First-principles data

Q: What does r²SCAN+rVV10 give for amorphous Si₃N₄ with 4.3 F and 4.3 NH per nm², with adsorbed AlCl₃ (non-dissociative adsorption, θ = 0.86 nm⁻²) (remark: one small patch, and a learned potential made the glass; the surface is metastable, as it has a lower form)?
A: The surface distortion energy is 0.44 eV, the molecular deformation energy on adsorption is 0.45 eV, the adsorbate-surface interaction energy relative to the deformed fragments is -2.64 eV, the non-local dispersion part of the adsorption energy is -0.33 eV, the adsorption ΔZPE is 0.03 eV and the highest harmonic ν̃ of the adsorbate is 561 1/cm.

Q: What does r²SCAN+rVV10 give for AlEt3 adsorbed on Si(100)-(2×1), with one Cl on each dimer atom (non-dissociative adsorption, θ = 0.85 nm⁻²) (remark: at best metastable, as a reacted form is lower in r2SCAN+rVV10)?
A: The surface distortion energy is 0.01 eV, the molecular deformation energy on adsorption is 0.04 eV, the adsorbate-surface interaction energy relative to the deformed fragments is -0.60 eV and the non-local dispersion part of the adsorption energy is -0.39 eV.

Q: What does r²SCAN+rVV10 give for SiBr4 adsorbed on bare C54-TiSi2(001) (coverage 0.64 per nm², intact) (remark: partly dissociated, with a bond stretched by over 18%; the thin slab distorts; the surface is metastable, as it has a lower form; at best metastable, as a reacted form is lower in r2SCAN+rVV10)?
A: The surface distortion energy is 0.30 eV, the molecular deformation energy on adsorption is 3.49 eV, the adsorbate-surface interaction energy relative to the deformed fragments is -6.77 eV, the non-local dispersion part of the adsorption energy is -0.57 eV, the adsorption ΔZPE is -0.03 eV and the highest harmonic ν̃ of the adsorbate is 396 1/cm.

Q: What does r²SCAN+rVV10 give for W(NtBu)2(NMe2)2 adsorbed on bare α-Al2O3(0001) (non-dissociative adsorption, θ = 0.73 nm⁻²)?
A: The surface distortion energy is 1.60 eV, the molecular deformation energy on adsorption is 3.64 eV, the adsorbate-surface interaction energy relative to the deformed fragments is -9.21 eV and the non-local dispersion part of the adsorption energy is -1.20 eV.

Task: estimate the r²SCAN+rVV10 result for SF₆ on a (2×2)-O overlayer at fcc hollows on Ir(111), θ_O = 1/4 ML (non-dissociative adsorption, θ = 0.98 nm⁻²).
Answer: surface distortion energy 0.00 eV, molecular deformation energy on adsorption 0.00 eV, adsorbate-surface interaction energy relative to the deformed fragments -0.36 eV and non-local dispersion part of the adsorption energy -0.29 eV

Q: What does r²SCAN+rVV10 give for MoCl5 adsorbed on Co(0001), with a full layer of H in fcc hollows (coverage 1.19 per nm², intact) (remark: partly dissociated, with a bond stretched by over 18%)?
A: The surface distortion energy is 0.89 eV, the molecular deformation energy on adsorption is 0.79 eV, the adsorbate-surface interaction energy relative to the deformed fragments is -2.61 eV, the non-local dispersion part of the adsorption energy is -0.52 eV, the adsorption ΔZPE is 0.00 eV and the highest harmonic ν̃ of the adsorbate is 428 1/cm.

Task: estimate the r²SCAN+rVV10 result for H2S adsorbed on bare Ge(111), with adatoms and rest atoms (2×2) (coverage 0.60 per nm², intact) (remark: at best metastable, as a reacted form is lower in r2SCAN+rVV10).
Answer: surface distortion energy 0.00 eV, molecular deformation energy on adsorption 0.00 eV, adsorbate-surface interaction energy relative to the deformed fragments -0.31 eV, non-local dispersion part of the adsorption energy -0.14 eV, adsorption ΔZPE 0.03 eV and highest harmonic ν̃ of the adsorbate 2685 1/cm

Q: What does r²SCAN+rVV10 give for W(NtBu)2(NMe2)2 adsorbed on amorphous SiO2 with 4.1 OH per nm² (non-dissociative adsorption, θ = 0.34 nm⁻²) (remark: one small patch, and a learned potential made the glass; the surface is metastable, as it has a lower form)?
A: The surface distortion energy is 0.17 eV, the molecular deformation energy on adsorption is 0.19 eV, the adsorbate-surface interaction energy relative to the deformed fragments is -1.66 eV and the non-local dispersion part of the adsorption energy is -0.59 eV.

Task: estimate the r²SCAN+rVV10 result for MeSO3H adsorbed on TiN(111), with a full layer of O in the places of the next N (non-dissociative adsorption, θ = 1.08 nm⁻²) (remark: an idealized termination; at best metastable, as a reacted form is lower in r2SCAN+rVV10; a bond of the surface opens).
Answer: surface distortion energy 1.51 eV, molecular deformation energy on adsorption 0.39 eV, adsorbate-surface interaction energy relative to the deformed fragments -2.83 eV and non-local dispersion part of the adsorption energy -0.21 eV

Q: What does r²SCAN+rVV10 give for HCOOH on clean RuAl(110) (non-dissociative adsorption, θ = 1.00 nm⁻²) (remark: at best metastable, as a reacted form is lower in r2SCAN+rVV10)?
A: The surface distortion energy is 0.20 eV, the molecular deformation energy on adsorption is 2.38 eV, the adsorbate-surface interaction energy relative to the deformed fragments is -3.63 eV, the non-local dispersion part of the adsorption energy is -0.29 eV, the adsorption ΔZPE is 0.02 eV and the highest harmonic ν̃ of the adsorbate is 3686 1/cm.

Q: What does r²SCAN+rVV10 give for SiH3(NEt2) adsorbed on bare W(110) (coverage 0.88 per nm², intact)?
A: The surface distortion energy is 0.20 eV, the molecular deformation energy on adsorption is 2.24 eV, the adsorbate-surface interaction energy relative to the deformed fragments is -6.25 eV and the non-local dispersion part of the adsorption energy is -0.72 eV.

Q: What does r²SCAN+rVV10 give for tricarbonyl(1,3-cyclohexadiene)ruthenium adsorbed on bare Cu2O(111) (non-dissociative adsorption, θ = 0.81 nm⁻²) (remark: a bond of the surface opens)?
A: The surface distortion energy is 3.04 eV, the molecular deformation energy on adsorption is 2.44 eV, the adsorbate-surface interaction energy relative to the deformed fragments is -7.21 eV and the non-local dispersion part of the adsorption energy is -0.80 eV.

Task: estimate the r²SCAN+rVV10 result for atomic Cl adsorbed on bare InP(110) (coverage 0.68 per nm²).
Answer: surface distortion energy 0.91 eV, adsorbate-surface interaction energy relative to the deformed fragments -3.44 eV, non-local dispersion part of the adsorption energy -0.10 eV, adsorption ΔZPE 0.03 eV and highest harmonic ν̃ of the adsorbate 325 1/cm

Task: estimate the r²SCAN+rVV10 result for 1,2,4-triazole adsorbed on Ru(0001), with a full layer of H in fcc hollows (non-dissociative adsorption, θ = 0.99 nm⁻²).
Answer: surface distortion energy 0.26 eV, molecular deformation energy on adsorption 0.02 eV, adsorbate-surface interaction energy relative to the deformed fragments -0.74 eV and non-local dispersion part of the adsorption energy -0.34 eV

Q: What does r²SCAN+rVV10 give for atomic Cl adsorbed on fluorinated monoclinic HfO2(-111), with 18.3 F per nm² (coverage 0.76 per nm²) (remark: the surface is metastable, as it has a lower form; a bond of the surface opens)?
A: The surface distortion energy is 0.31 eV, the adsorbate-surface interaction energy relative to the deformed fragments is -0.76 eV, the non-local dispersion part of the adsorption energy is -0.17 eV, the adsorption ΔZPE is 0.02 eV and the highest harmonic ν̃ of the adsorbate is 145 1/cm.

Q: What does r²SCAN+rVV10 give for CO₂/rutile SnO₂(110), hydroxylated (terminal OH: 4.7 nm⁻², bridging OH: 4.7 nm⁻²) (non-dissociative adsorption, θ = 0.78 nm⁻²)?
A: The surface distortion energy is 0.03 eV, the molecular deformation energy on adsorption is 0.00 eV, the adsorbate-surface interaction energy relative to the deformed fragments is -0.35 eV, the non-local dispersion part of the adsorption energy is -0.16 eV, the adsorption ΔZPE is 0.02 eV and the highest harmonic ν̃ of the adsorbate is 2404 1/cm.

Task: estimate the r²SCAN+rVV10 result for SeEt2 adsorbed on bare Cu(111) (non-dissociative adsorption, θ = 1.14 nm⁻²).
Answer: surface distortion energy 0.06 eV, molecular deformation energy on adsorption 0.07 eV, adsorbate-surface interaction energy relative to the deformed fragments -1.39 eV and non-local dispersion part of the adsorption energy -0.51 eV

Q: What does r²SCAN+rVV10 give for pyrrole adsorbed on bare β-Mo2N(001) (non-dissociative adsorption, θ = 0.69 nm⁻²) (remark: the surface is metastable, as it has a lower form)?
A: The surface distortion energy is 0.84 eV, the molecular deformation energy on adsorption is 2.97 eV, the adsorbate-surface interaction energy relative to the deformed fragments is -5.95 eV and the non-local dispersion part of the adsorption energy is -0.56 eV.

Q: What does r²SCAN+rVV10 give for Zr(NEtMe)4 adsorbed on 4H-SiC(0001), with one OH on each top Si atom (non-dissociative adsorption, θ = 0.56 nm⁻²) (remark: an idealized termination)?
A: The surface distortion energy is 0.03 eV, the molecular deformation energy on adsorption is 0.18 eV, the adsorbate-surface interaction energy relative to the deformed fragments is -1.03 eV and the non-local dispersion part of the adsorption energy is -0.73 eV.

Q: What does r²SCAN+rVV10 give for SiH3(NMe2) adsorbed on hydroxylated hexagonal La2O3(0001), with 10.0 OH per nm² (coverage 0.83 per nm², intact) (remark: one of several forms of this termination; the surface is metastable, as it has a lower form)?
A: The surface distortion energy is 0.60 eV, the molecular deformation energy on adsorption is 1.82 eV, the adsorbate-surface interaction energy relative to the deformed fragments is -3.39 eV and the non-local dispersion part of the adsorption energy is -0.37 eV.

Task: estimate the r²SCAN+rVV10 result for an atomic O adsorbate on a bare monoclinic ZrO₂(001) slab (surface coverage 0.93 /nm²) (remark: the surface is metastable, as it has a lower form).
Answer: surface distortion energy 1.12 eV, adsorbate-surface interaction energy relative to the deformed fragments -4.12 eV, non-local dispersion part of the adsorption energy -0.11 eV, adsorption ΔZPE 0.08 eV and highest harmonic ν̃ of the adsorbate 885 1/cm

Q: What does r²SCAN+rVV10 give for BF₃ adsorbed at the bare (010) face of β-Ga₂O₃ (non-dissociative adsorption, θ = 0.73 nm⁻²) (remark: the surface is metastable, as it has a lower form)?
A: The surface distortion energy is 0.66 eV, the molecular deformation energy on adsorption is 2.69 eV, the adsorbate-surface interaction energy relative to the deformed fragments is -5.89 eV, the non-local dispersion part of the adsorption energy is -0.24 eV, the adsorption ΔZPE is 0.03 eV and the highest harmonic ν̃ of the adsorbate is 1300 1/cm.

Task: estimate the r²SCAN+rVV10 result for atomic F adsorbed on fluorinated rutile GeO2(110), with 5.6 terminal F and 5.6 bridging F per nm² (surface coverage 0.93 /nm²).
Answer: surface distortion energy 0.01 eV, adsorbate-surface interaction energy relative to the deformed fragments -0.21 eV, non-local dispersion part of the adsorption energy -0.06 eV, adsorption ΔZPE 0.02 eV and highest harmonic ν̃ of the adsorbate 136 1/cm